DFT results

## WIr2Zn2 [Cmmm]
DFT-r2SCAN results
nearest neighbours (Zn–Zn): 2.64 Å
nearest neighbours (Ir–Zn): 2.65 Å
nearest neighbours (W–Ir): 2.70 Å

## orthorhombic BaAg₂SbTe₄ [I222]
r²SCAN+rVV10 results
absorption of a small sphere in water (400 to 700 nm): 12 μm²/μm³
absorption of a small sphere in water (700 to 1350 nm): 4.6 μm²/μm³

## rhombohedral Bi₂Sb₂Te₃ [R3̄m]
r²SCAN+rVV10 results
plasmonic quality −ε1/ε2 at 633 nm: 0.39
sunlight absorbed by an opaque piece: 31 %
daylight through a 10 nm film: 10 %
width of hyperbolic range: 0.00 eV
mean interband ε2 from 800 to 2500 nm: 50

## monoclinic YIr₆B₅ [C2/m]
DFT-r2SCAN results
mean Bader basin volume (Y): 14.0 Å³
mean Bader basin volume (Ir): 17.5 Å³
mean Bader basin volume (B): 6.9 Å³

## trigonal Rb₃Li₂PuBr₉ [P3̄m1]
r²SCAN+rVV10 results
volume: 32 Å³/atom

## monoclinic Au₃InGaSb [P2₁/m]
DFT-r2SCAN results
states at Fermi level with spin-orbit coupling: 0.37 per eV per atom

## monoclinic Ag₃NpS₄ [P2/c]
DFT-r2SCAN results
nearest neighbours (Ag–S): 2.61 Å
nearest neighbours (Np–S): 2.64 Å

## tetragonal Pd₆CuIn [P4/mmm]
DFT-r2SCAN results
mean Bader basin volume (Pd): 15.8 Å³
mean Bader basin volume (Cu): 11.4 Å³
mean Bader basin volume (In): 14.2 Å³

## orthorhombic SrPdO₂ [Cmme]
DFT-r2SCAN results
unscreened plasma energy of free electrons: 1.82 eV
least unscreened plasma energy over polarisations: 0.67 eV
lowest plasmon: 1.12 eV
width of clear window above plasmon: 0.00 eV
sunlight absorbed by an opaque piece: 73 %
daylight through a 10 nm film: 79 %

## NiIr3 [R-3m]
DFT-r2SCAN results
states at the Fermi level per eV per atom of its element (Ni 3d): 1.25
states at the Fermi level per eV per atom of its element (Ir 5d): 0.83

## tetragonal GaCrVO₆ [P4₂nm]
r²SCAN+U results
site moments (Cr): 1.76 μB
site moments (V): 0.11 μB

## hexagonal ordered La₅Sn₁.₅Ge₁.₅ [P6̄2m]
DFT-r2SCAN results
electrons per atom (filled shells, Sn 5p): 3.0
band centre from the Fermi level (filled shells, Sn 5p): -1.70 eV
electrons per atom (filled shells, Ge 4s): 1.4
band centre from the Fermi level (filled shells, Ge 4s): -7.80 eV
electrons per atom (filled shells, Ge 4p): 3.0
band centre from the Fermi level (filled shells, Ge 4p): -1.62 eV

## orthorhombic Ba₃Al₂Sn₃ [Cmcm]
DFT-r2SCAN results
interband ε2 (3 eV): 17
interband ε2 (5 eV): 5.1

## triclinic In₂O(AsO₄) [P1̄]
DFT-r2SCAN results
elastic constant (C11): 162 GPa
elastic constant (C12): 60.0 GPa
elastic constant (C13): 55.4 GPa
elastic constant (C22): 199 GPa
elastic constant (C23): 59.9 GPa
elastic constant (C33): 135 GPa

## hexagonal InAlSe₃ [P6₁]
r²SCAN+rVV10 results
hole mass (in the ab plane): 4.2 m_e
hole mass (along c): 0.75 m_e

## tetragonal SrRhSn [P4/nmm]
r²SCAN+rVV10 results
reflectance (450 nm): 44 %
reflectance (550 nm): 46 %
reflectance (633 nm): 57 %
reflectance (650 nm): 57 %

## rhombohedral MgPd₄Ga₃ [R3]
DFT-r2SCAN results
mean Bader basin volume (Mg): 5.3 Å³
mean Bader basin volume (Pd): 18.7 Å³
mean Bader basin volume (Ga): 13.3 Å³

## tetragonal Ba₈AgAs₅ [I4̄]
r²SCAN+rVV10 results
magnetic moment: 0.0 μB/atom

## Tl2S3 [Cmc21]
r²SCAN+rVV10 results
formation energy: -0.3 eV/atom

## monoclinic MnSiF₆ (manganese fluosilicate) [P2₁/c]
r²SCAN+U results
distance to the next valence band of its spin: 0.00 eV

## triclinic La₅Mo₄O₁₆ [P1]
r²SCAN+U results
gap slope with pressure: -13.8 meV/GPa
computed gap slope with log volume: 1.87 eV
computed least direct gap slope with log volume: 1.26 eV
log moment slope with log volume: 1.41
hydrostatic bulk modulus: 136 GPa

## orthorhombic Y₄GaGeN [Cmcm]
DFT-r2SCAN results
mean Bader basin volume (Y): 16.9 Å³
mean Bader basin volume (Ga): 39.6 Å³
mean Bader basin volume (Ge): 39.6 Å³
mean Bader basin volume (N): 15.0 Å³

## tetragonal PdCu₄Au₅ [P4/mmm]
DFT-r2SCAN results
volume: 15 Å³/atom

## orthorhombic RbTl₄Br₂Cl₃ [Immm]
DFT-HSE06 results
computed least direct gap: 3.31 eV
computed band gap with spin-orbit coupling: 3.06 eV
computed least direct gap with spin-orbit coupling: 3.06 eV